Crystal & System & Theory & Remark & Result \\
\hline
H-containing amorphous SiBCN (8 at.% H, simulated as Si$_{28}$B$_{24}$N$_{54}$C$_8$H$_{10}$) & reaction Si-N + CH3OH → Si-OCH3 + H-N of one molecule with one Si-N bond, one bond chosen as representative, 1.79 Å long, coordination 4 N at the attacked Si and 3 Si at the leaving N, angles to the bond at that N 114° and 132° & PBE0-D3(BJ) on r²SCAN+rVV10 geometries & the glass is a bond-switching model; this glass's gap and easiest reactions may be those of defects; the attacked bond doesn't fully break & theoretical zone-center band gap of the transition-state supercell 4.09 eV; theoretical cell bandgap at the Γ point after the reaction 4.18 eV \\
non-crystalline ZnSnO$_3$ & reaction Sn-O + H2 → Sn-H + H-O of one molecule with one Sn-O bond, one 2.11 Å bond, chosen for its low-lying saddle point, between the attacked Sn (bonded to 6 O) and the leaving O (bonded to 1 Zn and 2 Sn, at 116° and 133° to the bond) & PBE0-D3(BJ) on r²SCAN+rVV10 geometries & a learned potential made the glass; reducing the cations instead may be far more favourable; the molecule falls apart with no barrier & theoretical cell bandgap at the Γ point after the reaction 2.92 eV \\
non-crystalline Al$_2$SiO$_5$ & reaction Al-O + HCl → Al-Cl + H-O of one molecule with one Al-O bond, for a single typical 1.75 Å bond, target Al 4-fold coordinated by O, leaving O attached to 1 Si and 2 Al at 116° and 150° to the bond & PBE0-D3(BJ) on r²SCAN+rVV10 geometries & a learned potential made the glass & theoretical Γ-point band gap of the cell before the molecule is introduced 6.51 eV; theoretical Γ-point electronic gap of the cell in the initial state (molecule in place, not yet reacted) 6.50 eV \\
a-C:H network whose H atomic fraction is 36% (represented by C$_{96}$H$_{54}$) & reaction C=C + HCl → C(Cl)-CH of one molecule with one C=C bond, at one 1.37 Å bond picked for a low product, with the attacked C bonded to 1 H and 2 C, and the double bond's other C to 3 C at angles of 108° and 127° to the bond & PBE0-D3(BJ) on r²SCAN+rVV10 geometries & the glass is a bond-switching model; the molecule is no longer intact at the start & theoretical Γ-point electronic gap of the cell in the initial state (molecule in place, not yet reacted) 2.37 eV \\
amorphous LaAlO3 & reaction La-O + CH3OH → La-OCH3 + H-O of one molecule with one La-O bond, at one 2.45 Å bond picked for a low transition state, with the attacked La bonded to 7 O, and the leaving O to 1 Al and 2 La at angles of 96° and 122° to the bond & PBE0-D3(BJ) on r²SCAN+rVV10 geometries & a learned potential made the glass; the molecule falls apart with no barrier; the attacked bond doesn't fully break & theoretical cell bandgap at the Γ point after the reaction 6.20 eV \\
amorphous SiO$_2$ (low density) & reaction Si-O + H2 → Si-H + H-O of one molecule with one Si-O bond, attack on Si bonded to 4 O, cleaving one typical 1.61 Å bond to O that bridges 2 Si at 125° & PBE0-D3(BJ) on r²SCAN+rVV10 geometries & the glass is a bond-switching model & theoretical Γ-point band gap of the cell before the molecule is introduced 8.24 eV; theoretical Γ-point electronic gap of the cell in the initial state (molecule in place, not yet reacted) 8.29 eV; theoretical cell bandgap at the Γ point after the reaction 8.19 eV \\
amorphous Si-O-C network in which 9% of the atoms are C and none are H (model stoichiometry Si$_{42}$C$_{10}$O$_{64}$) & reaction Si-O + HBr → Si-Br + H-O of one molecule with one Si-O bond, a single 1.65 Å bond, picked for its low TS energy, between the attacked Si (bound to 3 O, 1 C) and the leaving O (bound to 2 Si, bond angle 92°) & r²SCAN+rVV10 & the glass is a bond-switching model & theoretical Γ-point band gap of the cell before the molecule is introduced 5.06 eV; theoretical Γ-point electronic gap of the cell in the initial state (molecule in place, not yet reacted) 4.75 eV; theoretical cell bandgap at the Γ point after the reaction 4.63 eV \\
amorphous Hf2Si2O5N2 & reaction Si-O + H2 → Si-H + H-O of one molecule with one Si-O bond, at one 1.64 Å bond picked for a low transition state, with the attacked Si bonded to 3 O and 1 N, and the leaving O to 1 Si and 2 Hf at angles of 90° and 138° to the bond & r²SCAN+rVV10 & a learned potential made the glass & theoretical Γ-point band gap of the cell before the molecule is introduced 3.23 eV; theoretical Γ-point electronic gap of the cell in the initial state (molecule in place, not yet reacted) 3.24 eV \\
non-crystalline GeSe & reaction Ge-Se + HCl → Ge-Cl + H-Se of one molecule with one Ge-Se bond, at one 2.48 Å bond picked for a low product, with the attacked Ge bonded to 2 Se and 2 Ge, and the leaving Se to 2 Ge at an angle of 86° to the bond & PBE0-D3(BJ) on r²SCAN+rVV10 geometries & a learned potential made the glass; the molecule splits at another bond first & theoretical cell bandgap at the Γ point after the reaction 1.93 eV \\
non-crystalline La$_2$Si$_2$O$_7$ & reaction Si-O + HF → Si-F + H-O of one molecule with one Si-O bond, attack on the Si of one SiO4 unit, at a 1.64 Å bond selected for a low-lying product, leaving O shared by 1 Si and 2 La at 96° and 108° to that bond & PBE0-D3(BJ) on r²SCAN+rVV10 geometries & a learned potential made the glass & theoretical Γ-point band gap of the cell before the molecule is introduced 6.59 eV; theoretical Γ-point electronic gap of the cell in the initial state (molecule in place, not yet reacted) 6.63 eV; theoretical cell bandgap at the Γ point after the reaction 6.59 eV \\
amorphous Y2Si2O7 & reaction Si-O + HF → Si-F + H-O of one molecule with one Si-O bond, at one 1.67 Å bond picked as typical, with the attacked Si bonded to 4 O, and the leaving O to 2 Si at an angle of 123° to the bond & PBE0-D3(BJ) on r²SCAN+rVV10 geometries & a learned potential made the glass; the highest of 2 saddles; the H passes by way of another atom; a higher saddle may lie on the way & theoretical zone-center band gap of the transition-state supercell 6.73 eV \\
amorphous CaMgSi2O6 & reaction Mg-O + NH3 → Mg-NH2 + H-O of one molecule with one Mg-O bond, at one 1.99 Å bond picked as typical, with the attacked Mg bonded to 5 O, and the leaving O to 1 Si, 1 Mg and 1 Ca at angles of 101° and 114° to the bond & PBE0-D3(BJ) on r²SCAN+rVV10 geometries & a learned potential made the glass & theoretical Γ-point band gap of the cell before the molecule is introduced 6.39 eV; theoretical Γ-point electronic gap of the cell in the initial state (molecule in place, not yet reacted) 6.33 eV \\
amorphous Si$_{46}$N$_{32}$C$_{26}$H$_{28}$ (SiCN:H, [H] = 21 at.%) & reaction Si-C + HCl → Si-Cl + H-C of one molecule with one Si-C bond, for one typical 1.92 Å Si–C bond, with the attacked Si bonded to 1 H, 1 N and 2 C, and the leaving C to 4 Si at 97°, 111° and 119° to the bond & PBE0-D3(BJ) on r²SCAN+rVV10 geometries & the glass is a bond-switching model; this glass's gap and easiest reactions may be those of defects; the molecule splits at another bond first & theoretical cell bandgap at the Γ point after the reaction 4.61 eV \\
organosilicate glass (SiCOH) with one methyl group to three Si (modelled as Si30C10O55H30) & reaction Si-O + HBr → Si-Br + H-O of one molecule with one Si-O bond, at one 1.63 Å bond picked as typical, with the attacked Si bonded to 3 O and 1 C, and the leaving O to 2 Si at an angle of 144° to the bond & PBE0-D3(BJ) on r²SCAN+rVV10 geometries & the glass is a bond-switching model & theoretical Γ-point band gap of the cell before the molecule is introduced 8.08 eV; theoretical Γ-point electronic gap of the cell in the initial state (molecule in place, not yet reacted) 7.50 eV \\
borosilicate glass with four B to 15 Si (modelled as Si30B8O72) & reaction Si-O + H2 → Si-H + H-O of one molecule with one Si-O bond, at one 1.63 Å bond picked as typical, with the attacked Si bonded to 4 O, and the leaving O to 2 Si at an angle of 124° to the bond & PBE0-D3(BJ) on r²SCAN+rVV10 geometries & the glass is a bond-switching model & theoretical Γ-point band gap of the cell before the molecule is introduced 8.25 eV; theoretical Γ-point electronic gap of the cell in the initial state (molecule in place, not yet reacted) 8.30 eV; theoretical zone-center band gap of the transition-state supercell 7.10 eV; theoretical cell bandgap at the Γ point after the reaction 8.08 eV \\
non-crystalline La$_2$Hf$_2$O$_7$ & reaction Hf-O + NH3 → Hf-NH2 + H-O of one molecule with one Hf-O bond, at one 1.99 Å bond picked for a low product, with the attacked Hf bonded to 5 O, and the leaving O to 2 Hf and 2 La at angles of 95°, 124° and 127° to the bond & PBE0-D3(BJ) on r²SCAN+rVV10 geometries & a learned potential made the glass & theoretical Γ-point band gap of the cell before the molecule is introduced 5.87 eV \\
amorphous Al3O3N & reaction Al-O + HBr → Al-Br + H-O of one molecule with one Al-O bond, at one 1.84 Å bond picked as typical, with the attacked Al bonded to 4 O and 1 N, and the leaving O to 3 Al at angles of 95° and 122° to the bond & PBE0-D3(BJ) on r²SCAN+rVV10 geometries & a learned potential made the glass & theoretical Γ-point band gap of the cell before the molecule is introduced 5.47 eV; theoretical Γ-point electronic gap of the cell in the initial state (molecule in place, not yet reacted) 5.38 eV \\
SiOₓ (amorphous, x = 1.5, cell formula Si$_{44}$O$_{66}$) & reaction Si-O + H2 → Si-H + H-O of one molecule with one Si-O bond, one site chosen for a low TS energy: bond length 1.66 Å, Si under attack bound to 2 O and 2 Si, departing O bound to 2 Si, ∠Si–O–Si = 147° & PBE0-D3(BJ) on r²SCAN+rVV10 geometries & the glass is a bond-switching model & theoretical Γ-point band gap of the cell before the molecule is introduced 4.58 eV; theoretical Γ-point electronic gap of the cell in the initial state (molecule in place, not yet reacted) 4.59 eV; theoretical zone-center band gap of the transition-state supercell 4.59 eV; theoretical cell bandgap at the Γ point after the reaction 4.60 eV \\
non-crystalline GeSe$_2$ & reaction Ge-Se + H2O → Ge-OH + H-Se of one molecule with one Ge-Se bond, attack on Ge bonded to 4 Se, cleaving one typical 2.4 Å bond to Se that bridges 2 Ge at 101° & PBE0-D3(BJ) on r²SCAN+rVV10 geometries & a learned potential made the glass & theoretical Γ-point band gap of the cell before the molecule is introduced 2.25 eV; theoretical Γ-point electronic gap of the cell in the initial state (molecule in place, not yet reacted) 2.28 eV; theoretical cell bandgap at the Γ point after the reaction 2.18 eV \\
amorphous As2Se3 & reaction As-Se + HF → As-F + H-Se of one molecule with one As-Se bond, at one 2.41 Å bond picked for a low transition state, with the attacked As bonded to 3 Se, and the leaving Se to 2 As at an angle of 89° to the bond & PBE0-D3(BJ) on r²SCAN+rVV10 geometries & a learned potential made the glass & theoretical Γ-point band gap of the cell before the molecule is introduced 2.62 eV; theoretical Γ-point electronic gap of the cell in the initial state (molecule in place, not yet reacted) 2.62 eV; theoretical zone-center band gap of the transition-state supercell 2.51 eV; theoretical cell bandgap at the Γ point after the reaction 2.60 eV \\
non-crystalline TiSi$_2$O$_6$ & reaction Ti-O + NH3 → Ti-NH2 + H-O of one molecule with one Ti-O bond, attack on Ti bonded to 5 O, cleaving one typical 1.79 Å bond to O that bridges 2 Ti at 120° & r²SCAN+rVV10 & a learned potential made the glass & theoretical Γ-point band gap of the cell before the molecule is introduced 3.83 eV; theoretical Γ-point electronic gap of the cell in the initial state (molecule in place, not yet reacted) 3.52 eV \\